Computed values

Within ωB97X-D3(BJ), the gas-phase addition Nb((CH3)3CN)(N(CH3)2)3 + N2H4 → Nb((CH3)3CNH)(N(CH3)2)3(NH2NH) is found to have a Hirshfeld partial charge on Nb in the reaction product of 0.82 e.